NbC, (001) film, about 11 Å thick, with Mo for the outermost Nb / PBE / computed band gap 0.00 eV
anatase-type SnO₂, (110) surface, 5.7 Å film / PBEsol / surface energy 1.30 J/m2
ordered InAs₀.₂₅Sb₀.₇₅ (Amm2, No. 38) / LDA / formation energy -0.12 eV/atom
Pt₃Se₂Te₄ (Cm, No. 8) / r2SCAN+SOC / density of states within about 0.2 eV of the Fermi level 0.301 states/eV per atom
Sc₂AlN₃ (P-3m1, No. 164), neutral aluminum-site vacancy (V_Al), 48-atom cell, from the pure elements / PET-OMat-S (machine-learned potential) / formation energy 7.69 eV
SnGeSb4Te8 (C2/m), sheet, 2 layers / HSE06@PBE / electron affinity 4.07 eV
KNaSb2O6 (R3) / PBE / mean electron effective mass 0.42 m_e
HfSc₃N₄ (Pm-3m, No. 221) / PBEsol / volume 11.1 Å³/atom